Simulation summary

HSE06-D3(BJ)//r2SCAN+rVV10 with a CCSD(T) cluster correction gives the etch step (*O)2SiF2 + H2O(g) → (*O)SiF2(OH) + *OH (H2O breaking the Si-O back bond; once the site has reacted with 1 HF) on amorphous SiO2 with 4.1 F per nm² (at the Si that starts bonded to F at 1.56, F at 1.57, O at 1.60 and O at 1.60 Å, whose 1.60 Å bond breaks, 1.45 nm² cell) (remark: r2SCAN+rVV10 missed its lab check on barriers; one patch of a glass that a learned potential made; one site of one small amorphous model; the surface is metastable, as it has a lower form) an intrinsic activation barrier (referenced to the adsorbed reactants) of 1.33 eV, an ETS (relative to separated reactants) of 0.94 eV and an activation energy of the reverse reaction of 1.24 eV.